According to PBEsol, Ru self-diffusion along the (11-21)[1-100] symmetric tilt grain boundary in hcp Ru (remark: the same calculation in r2SCAN missed its lab check) has an E_m(V_Ru) along [11̄00] of 1.17 eV, an E_m(V_Ru) along [112̄6̄] of 1.30 eV, a Ru self-interstitial migration energy along [11̄00] of 0.46 eV and a Ru self-interstitial migration energy along [112̄6̄] of 0.46 eV.